We ran DD-PBE0 on HSE06 geometries on Al on Y's site next to Al on Y's site in cubic Y2O3 (Ia-3) (charge +1, spin 1/2, on the Y site with 6 O at a mean 2.28 Å and the Y site with 6 O at a mean 2.28 Å, about C1 symmetry, nucleus: Y with 6 O at 2.21 to 2.50 Å, 2.5 Å from the atom with the most spin, mean of 2 alike) (remark: a lower, rearranged state exists) and found that its net spin on the atom (in its Voronoi cell) is -0.005 electrons.

When an osmium-for-silicon substitution in 4H-silicon carbide (P63mc) (4H polytype, charge -1, spin 1/2, on the hexagonal site of Si, about Cs symmetry, nucleus: Os with 4 C at 2.00 to 2.06 Å, part of the defect and with the most spin) is calculated with PBEsol on HSE06 geometries, the net spin on the atom (in its Voronoi cell) is 0.288 electrons.